bare CoSi2(111), ending in a Si-Co-Si trilayer, reaction C4H9S* → C4H8 + SH* at a full inhibitor layer of butanethiol (bound by BuSH → C4H9S* + H*; 3.6 per nm²), 1.10 nm² cell / RPBE//r2SCAN+rVV10 (remark: r2SCAN+rVV10 missed its lab check on layers' densities and losses; a higher saddle may lie on the way; a structure isn't fully relaxed) / activation energy: 1.39 eV
a-SiO2 with 4.1 F/nm², reaction Mo(PhEt)2 → Mo(PhEt)* + PhEt (Mo(PhEt)2 = bis(ethylbenzene)molybdenum), in-plane cell area 1.45 nm² / HSE06-D3(BJ)//r2SCAN+rVV10 (remark: r2SCAN+rVV10 missed its lab check on barriers; a lower path may exist; one patch of a glass that a learned potential made; the products lie above the transition state; the slab has a lower form) / energy barrier with respect to the adsorbed state: 2.23 eV
2×1 reconstruction of Si(100) with one OH and one H coadsorbed on each dimer and OH at the same end of every dimer in a row, reaction Si-H* + MoCl5 → Si-Cl* + MoHCl4 at a full inhibitor layer of (dimethylamino)trimethylsilane (bound by SiMe3(NMe2) + H* → SiC3H9* + C2H7N; 3.4 per nm²), less one molecule per cell,, in-plane cell area 1.18 nm² / rev-vdW-DF2//r2SCAN+rVV10 (remark: not checked against measurements; an electron may have moved between the precursor and the surface; an unconfirmed saddle) / energy barrier with respect to the adsorbed state: 1.52 eV
Ru (0001), bare, reaction C8H17S* + H2O → OctSH + OH* at a full inhibitor layer of 1-octanethiol (bound by OctSH → C8H17S* + ½ H2; 5.7 per nm²), in-plane cell area 1.57 nm² / rev-vdW-DF2//r2SCAN+rVV10 (remark: r2SCAN+rVV10 missed its lab check on layers' densities and losses) / energy barrier with respect to the adsorbed state: 1.84 eV / ΔE‡ relative to the separated reactants: 1.65 eV / ΔE, separated reactants → adsorbed products: 1.64 eV / ΔEr for non-interacting reactants going to non-interacting products: 2.59 eV / reaction energy between isolated reactants and isolated products, surface annealed: 2.25 eV / byproduct desorption energy, E_des: 0.96 eV
amorphous Si3N4 with 4.3 NH2 and 4.3 NH per nm², carrying the product of N-H* + MoO2(acac)2 → N-MoO2(acac)* + Hacac, reaction MoO2(acac)* + H2 → MoHO2* + Hacac, 2.33 nm² cell / rev-vdW-DF2//r2SCAN+rVV10 (remark: not checked against measurements; its edge-sharing tetrahedra may be unusually reactive; one patch of a glass that a learned potential made; the precursor's own reaction is doubtful; the reference surface relaxed to a lower form; the slab has a lower form) / energy barrier with respect to the adsorbed state: 1.33 eV / ΔE‡ relative to the separated reactants: 1.27 eV / ΔE, separated reactants → adsorbed products: 0.99 eV / ΔEr for non-interacting reactants going to non-interacting products: 1.23 eV / byproduct desorption energy, E_des: 0.23 eV
a-HfO2 with 6.7 F/nm², reaction F* + MoO2Cl2 → MoO2FCl2* (bound by one of its O in the place of that F), in-plane cell area 1.19 nm² / HSE06-D3(BJ)//r2SCAN+rVV10 (remark: r2SCAN+rVV10 missed its lab check on barriers; a lower path may exist; includes a rearrangement of the surface; one patch of a glass that a learned potential made; the slab has a lower form) / energy barrier with respect to the adsorbed state: 1.55 eV
disordered RuO2 layer on Ru(0001), with 3.8 OH per nm² (a model of ruthenium's native oxide), carrying the product of O-H* + RuO4 → O-RuO3(OH)*, reaction RuO3(OH)* + H2 → (RuO3(OH)·H2)* (with its H-H bond parted), in-plane cell area 1.57 nm² / RPBE//r2SCAN+rVV10 (remark: not checked against measurements; its electronic state is in doubt; one patch of a glass that a learned potential made; the reference surface relaxed to a lower form; the surface rearranged as it relaxed) / energy barrier with respect to the adsorbed state: 0.78 eV / ΔE‡ relative to the separated reactants: 1.17 eV / ΔE, separated reactants → adsorbed products: -1.35 eV
clean (100)-oriented TiN surface, reaction Mn(EtCp)2 → Mn(EtCp)* + EtCp* (Mn(EtCp)2 = bis(ethylcyclopentadienyl)manganese), in-plane cell area 1.16 nm² / rev-vdW-DF2//r2SCAN+rVV10 (remark: r2SCAN+rVV10 missed its lab check on barriers; a higher saddle may lie on the way; a lower path may exist; a structure isn't fully relaxed; crowded by its periodic images; the adsorbed molecule has a nearly broken bond) / energy barrier with respect to the adsorbed state: -0.10 eV
W (110), bare, reaction Hf(NMe2)4 → Hf(NMe2)3* + NMe2* (Hf(NMe2)4 = tetrakis(dimethylamido)hafnium) at a full inhibitor layer of (3-aminopropyl)triethoxysilane (bound by APTES → SiC7H18NO2* + C2H5O*; 1.3 per nm²), in-plane cell area 1.48 nm² / rev-vdW-DF2//r2SCAN+rVV10 (remark: not checked against measurements; an unconfirmed saddle; its electronic state is in doubt; the reference layer relaxed to a lower form) / energy barrier with respect to the adsorbed state: 2.94 eV
a-Al2O3 with a surface OH coverage of 7.2 per nm², reaction [C6H5N]H* + ZnEt2 → [C6H5N]ZnEt* + C2H6 (ZnEt2 = diethylzinc) at a full inhibitor layer of aniline (bound by aniline + OH* → C6H6N* + H2O; 4.5 per nm²), less one molecule per cell,, in-plane cell area 1.11 nm² / optB88-vdW//r2SCAN+rVV10 (remark: not checked against measurements; an unconfirmed saddle; crowded by its periodic images; one patch of a glass that a learned potential made; the slab has a lower form) / energy barrier with respect to the adsorbed state: 1.55 eV
Co (0001), bare, reaction C5H7O2* + H2 → Hacac + H* at a full inhibitor layer of acetylacetone (enol) (bound by Hacac → C5H7O2* + ½ H2; 2.7 per nm²), in-plane cell area 1.47 nm² / r2SCAN+rVV10 (remark: this method missed its lab check on layers' densities and losses) / energy barrier with respect to the adsorbed state: 1.25 eV / ΔE‡ relative to the separated reactants: 1.16 eV / ΔEr for non-interacting reactants going to non-interacting products: 0.65 eV
amorphous WO3 with 4.1 OH per nm² (a model of tungsten's native oxide), carrying the product of O-H* + Mo(NMe2)4 → O-Mo(NMe2)3* + HNMe2, reaction Mo(NMe2)3* + H2 → MoH(NMe2)2* + HNMe2, in-plane cell area 1.46 nm² / r2SCAN+rVV10 (remark: not checked against measurements; one patch of a glass that a learned potential made; the precursor's own reaction is doubtful) / energy barrier with respect to the adsorbed state: 0.93 eV / ΔE‡ relative to the separated reactants: 0.85 eV / ΔE, separated reactants → adsorbed products: -0.19 eV / ΔEr for non-interacting reactants going to non-interacting products: 0.93 eV / byproduct desorption energy, E_des: 1.12 eV
Mo (110), bare, reaction [C4H7O]* + MoF6 → F* + [C4H7O]MoF5* at a full inhibitor layer of butanal (bound by butanal → C4H7O* + ½ H2; 5.9 per nm²), less one molecule per cell,, in-plane cell area 1.54 nm² / rev-vdW-DF2//r2SCAN+rVV10 (remark: not checked against measurements; from a constrained structure, not a true saddle; the adsorbed precursor is ionized, so this holds only at about one per cell) / energy barrier with respect to the adsorbed state: 1.05 eV
bare Pt(111), reaction C4H9S* + H2O → BuSH + OH* at a full inhibitor layer of butanethiol (bound by BuSH → C4H9S* + ½ H2; 5.4 per nm²), 1.67 nm² cell / RPBE//r2SCAN+rVV10 (remark: r2SCAN+rVV10 missed its lab check on layers' densities and losses; the reference surface relaxed to a lower form) / energy barrier with respect to the adsorbed state: 2.03 eV / ΔE‡ relative to the separated reactants: 2.64 eV / ΔE, separated reactants → adsorbed products: 2.77 eV / ΔEr for non-interacting reactants going to non-interacting products: 0.64 eV / byproduct desorption energy, E_des: -2.13 eV
AlN(0001) terminated by 75% Al-NH2 and 25% Al-NH3, following the surface step N-H(s) + MoOF4 → N-MoOF3(s) + HF, reaction MoOF3* + H2 → MoHF3(OH)*, in-plane cell area 1.00 nm² / HSE06-D3(BJ)//r2SCAN+rVV10 (remark: not checked against measurements; the adsorbed and transition states count from slightly different forms of the surface; the polar slab has an unscreened field; the precursor's own reaction is doubtful; the reference surface relaxed to a lower form) / energy barrier with respect to the adsorbed state: 1.92 eV
hydroxylated monoclinic ZrO2(-111), with 4.5 bridging OH per nm², carrying the product of O-H* + RuCpEt(CO)2 → O-RuEt(CO)2* + CpH, reaction RuEt(CO)2* + H2 → RuH(CO)2* + C2H6, in-plane cell area 1.33 nm² / rev-vdW-DF2//r2SCAN+rVV10 (remark: not checked against measurements; a higher saddle may lie on the way; the reference surface relaxed to a lower form) / energy barrier with respect to the adsorbed state: 0.69 eV / ΔE‡ relative to the separated reactants: 0.61 eV
bare C54-TiSi2(001) slab, reaction C5H13O2Si* + H2O → C5H14O3Si + H* at a full inhibitor layer of trimethoxy(propyl)silane (bound by Si(nPr)(OMe)3 → SiC5H13O2* + CH3O*; 1.3 per nm²), in-plane cell area 1.57 nm² / optB88-vdW//r2SCAN+rVV10 (remark: r2SCAN+rVV10 missed its lab check on layers' densities and losses; a higher saddle may lie on the way; other bonds change too; the slab has a lower form) / energy barrier with respect to the adsorbed state: 1.00 eV / ΔE‡ relative to the separated reactants: 0.14 eV
bare WC(0001), W-terminated, reaction Ru(tmm)(CO)3 → C7H5O3Ru* + H* (by C-H scission; Ru(tmm)(CO)3 = tricarbonyl(trimethylenemethane)ruthenium), in-plane cell area 0.88 nm² / r2SCAN+rVV10 (remark: this method missed its lab check on barriers; the adsorbed molecule has a nearly broken bond) / energy barrier with respect to the adsorbed state: 0.64 eV
H/Si0.5Ge0.5(100)-(2×1) (two H per dimer, one on each atom), reaction Si-H* + RuO4 → Si-(RuO4·H)*, in-plane cell area 1.22 nm² / r2SCAN+rVV10 (remark: this method missed its lab check on barriers; a lower, reacted state exists; one random arrangement of the alloy) / energy barrier with respect to the adsorbed state: 0.09 eV
Cu2O(100) with 5.6 bridging OH per nm² (a model of copper's native oxide), carrying the product of O-H* + Mo(NMe2)4 → O-Mo(NMe2)3* + HNMe2, reaction Mo(NMe2)3* + H2 → MoH(NMe2)2* + HNMe2, in-plane cell area 1.43 nm² / HSE06-D3(BJ)//r2SCAN+rVV10 (remark: not checked against measurements; its electronic state is in doubt) / energy barrier with respect to the adsorbed state: 1.17 eV / ΔE‡ relative to the separated reactants: 1.12 eV
bare c-TaN(100) (distorted), reaction MoOF4 → MoF4* + O*, in-plane cell area 1.54 nm² / optB88-vdW//r2SCAN+rVV10 (remark: r2SCAN+rVV10 missed its lab check on barriers; a lower path may exist; a structure isn't fully relaxed; its electronic state is in doubt; the ideal slab's distortion is peculiar to this cell) / energy barrier with respect to the adsorbed state: 1.24 eV / ΔE‡ relative to the separated reactants: -4.56 eV
a-MoO3 with 4.1 OH/nm² (Mo native oxide model), reaction [C2H3O2]* + MoCl5 → Cl* + [C2H3O2]MoCl4* at a full inhibitor layer of acetic acid (bound by AcOH + OH* → C2H3O2* + H2O; 4.1 per nm²), less one molecule per cell,, in-plane cell area 1.46 nm² / HSE06-D3(BJ)//r2SCAN+rVV10 (remark: not checked against measurements; an unconfirmed saddle; one patch of a glass that a learned potential made; the reference layer relaxed to a lower form) / energy barrier with respect to the adsorbed state: 1.07 eV